DFT results

| compound | symmetry | functional | remark | formation enthalpy [eV atom⁻¹] |
|---|---|---|---|---|
| HfZr2N3 | Cmcm, #63 | r²SCAN | doubtful: it includes the strain energy of another functional's geometry | -1.99 |